Computed values

According to DFT (LDA), the (111) face of cubic argentous oxide in Pn-3m (11.1 Å slab) has an E_vac − E_CBM of 5.26 eV.
At the PET-MAD-S 1.6 (machine-learned potential) level, Ga substituting for Si in HfSiC2 in Cmc21 (under +1.5% of biaxial strain in the (10-10) plane (on the ordered crystal's own axes), 1 in 8) shows a ΔE_sub of 1.17 eV.
At the DFT-PBEsol level, Co substituting for Mn in half-Heusler MnPtSn in F-43m (1 in 8) shows a lattice constant a of 6.106 Å, a mean dopant–neighbour distance over the 4 closest atoms of 2.613 Å and a relative change in volume per atom of -0.696 %.
According to MACE-MPA-0 (machine-learned potential), the (100) face of tetragonal hafnium dioxide (10.8 Å slab) has a specific surface energy of 1.01 J/m^2.
According to DFT-PBEsol, the (100) surface of Ir2NiSi6 in I4/mmm (5.9 Å film) has a density of states N(E) averaged over approximately EF ± 0.2 eV of 0.374 states/eV per atom.
According to DFT-PBEsol, the (100) surface of MoFeAl in I4mm (7.1 Å film) (remark: doubtful) has an avg. NN distance rNN of 2.427 Å, a film thickness (nucleus to nucleus) of 5.748 Å and a shortest interatomic distance of 2.338 Å.
At the PET-MAD-S 1.6 (machine-learned potential) level, ZrTiO₄ (zirconium titanate) in C2/m shows an atomic volume of 13.4 Å^3/atom.
At the DFT-PBEsol level, Ni2BiAsP2 in P21 shows a density of states N(E) averaged over approximately EF ± 0.4 eV of 0.360 states/eV per atom and an enthalpy of mixing ΔH_mix from the Pca21 end members NiAsP and NiBiP of 39.90 meV/atom.
At the DFT-PBEsol level, the (11-20) face of Sn₃Si in P3m1 (8.8 Å thick hydrogen-passivated film) shows an ionization potential (IP) of 4.67 eV.
According to DFT (LDA), the (0001) face of β-silicon nitride in P6₃/m (4.4 Å slab) has a theoretical bandgap energy of 1.35 eV. In the lab, bulk Si3N4 (amorphous) shows a band gap of 5.0 eV (approximate value).
At the PW91 level, the (11-20) face of PtSeTe in P3m1 (7.8 Å slab) shows a vacuum work function of 5.03 eV.
According to MACE-MPA-0 (machine-learned potential), substitutional Al on the Sn site in ZrNiSn (zirconium nickel tin) in I-4m2 (-1% biaxial strain in the (001) plane, 1/8 doping) has a ΔE_sub of 0.74 eV.